Simulation summary

Li₃AsSSe₃ (No. 8) by HSE06 -> volume per atom 23 Å^3/atom
BiIn2SbTe6 (Pm), sheet, 1 layer by r2SCAN+D3(BJ) (remark: doubtful) -> IP 5.1 eV
Sr2HfAlO6 (Fm-3m), neutral Al vacancy, 40-atom cell by r2SCAN -> D(E) averaged from about 0.4 eV below to about 0.4 eV above EF 0.626 states/eV per atom
Pd₂NiAu (No. 166), (112̄0) face, 6.9 Å thick film by HSE12s -> total magnetic moment per atom 0.5 μ_B/atom